Calculated properties

4H-SiC, Mg_Si-Ga_Si associate, 4H polytype, Si(h) and Si(k) sites, q = 0, S = 3/2, symmetry ~Cs by DD-PBE0 on HSE06 geometries (remark: such values missed their lab check; not corrected for spin contamination; values under 150 MHz may be the supercell's) → zero-field splitting D (spin-spin part only) -269 MHz, size of the zero-field splitting E (spin-spin part only) 11 MHz